Crystal	Symmetry	System	experimental value	Method	Remark	Theoretical electronic band gap [eV]
BaPdS₂O₆	C2/c	at the lattice parameters of BaPdSe₂O₆	-	HSE06	-	2.8
Hf₂SnS₂Se₄	P3m1	under biaxial strain of +3% in the (0001) plane, other dimensions fixed	-	HSE06+D3(BJ)	-	1.2
In2Ga2AlN5	R3m	-	-	r²SCAN+rVV10	-	0.8
BaO₂	C2/m	at the lattice parameters of SrO₂	-	HSE06	-	3.5
RbKCaSnO4	P2/m	+3% biaxial strain in the (001) plane, other dimensions held	-	HISS	-	4.3
RuAsP	Pmn2₁	+1% (001) biaxial strain	unstrained RuAsP (phase not stated): optical gap = 0.8 eV (298 K, approximate, sintered powder, diffuse reflectance)	optB88-vdW	-	0.5
MgHgZn₂S₄	R3m	-	-	HSE06	-	1.9
hcp Au	P6₃/mmc	uniaxially strained by +1% along [112̄0]	unstrained Au (Fm-3m): band gap = 0 eV (a metal, no gap)	HSE12s	-	0.0
Zr₃NiAgCuAl₃	P6̄	-	-	sX-LDA	-	0.0
Al₃InSe₄	Pm3̄m	uniaxially strained by +0.8% along [110]	-	TM	-	0.0
Na₂CdGeSe₂S₂	C2	-	-	HSE06	-	2.7
CaC₂-III	C2/m	-	-	HSE06	-	3.6
Al₈P₇As	P3m1	at the lattice parameters of Ga₈P₇As	-	optB86b-vdW	-	1.6
ScRhCuMg	F4̄3m	-	-	optB88-vdW	-	0.0
LaPtNi	Imma	-	-	MGGAC	-	0.0
In₂Al₅Sb₄As₃	R3m	-	-	GW (G₀W₀@PBEsol)	-	1.1
SnPb3S3Se	R3m	-	-	WC	doubtful: the gap is so narrow that the bands may be crossed or inverted	0.1
Al₂SeSH₂	P1	-	-	rVV10	-	1.9
Ti₃Ga	I4/mmm	-	-	PBEsol+DMFT	-	0.0
Sr₆S₅Te	C2/m	at the lattice parameters of Ba₆S₅Te	-	GW (G₀W₀@r²SCAN)	-	4.0
MgTl2SnS4	I-42m	-	-	HSE06	-	1.5
RhPS	P2₁3	-	-	DSH	-	2.0
TiNb₂RuN₂	Imm2	-	-	HSE06	-	0.0
Ag₂Al₂STeSe₂	C2	under biaxial strain of +1% in the (001) plane, other dimensions fixed	-	mBEEF	-	1.9